First-principles data

## clean β-Si3N4(10-10) surface, surface N atom (bonded to 3 Si; 2.0 Å below the adsorbate-free surface's top heavy atom; N-Si 1.73 to 1.75 Å) beside intact adsorbed O3, adsorbate coverage of 0.76 per nm²
r2SCAN ΔSCF on r2SCAN+rVV10 geometries results
remark: its lab check passed, but had no case like this; a bond of the surface opens
binding energy E_b of the nitrogen 1s level with respect to the vacuum level of the surface without adsorbates (calibrated to one measured line): 403.12 eV
N 1s core-level shift with respect to the substrate line: -0.40 eV
N 1s initial-state shift vs. the substrate line: -0.38 eV
final-state contribution to the N 1s core-level shift relative to the substrate peak: -0.02 eV